First-principles data

MoWS₃Te [P3m1], Nb(W) defect, under -1.5% of biaxial strain in the (0001) plane (on the ordered crystal's own axes), 1 in 4 | r²SCAN+rVV10 (remark: doubtful: the moment doesn't fit the electron count, so bands are partly filled on this k-mesh) | computed largest gap near E_F 0.444 eV | computed occupied-unoccupied gap 0.000 eV
AlCoRu(100) [I4mm], 7.1 Å film | PBEsol | magnetic moment 0.46 Bohr magnetons per atom
AgW₃Ta [Cm] | EAM (force field) | Voigt–Reuss–Hill shear modulus 96.68 GPa | polycrystalline Young's modulus (Hill) 253.7 GPa | isotropic Poisson ratio (VRH) 0.312 | longitudinal wave speed c_L in a polycrystal 4.634 km s⁻¹ | aggregate shear-wave velocity V_S 2.423 km s⁻¹ | θ_D^el 314.2 K
W₃S₅Te [Cm] | revPBE | hole conductivity effective mass (directional harmonic mean) 0.759 m_e